Calculated properties

Task: estimate the r²SCAN result for a NaScTe2(10-14) slab in R-3m.
Answer: ionization energy 4.95 eV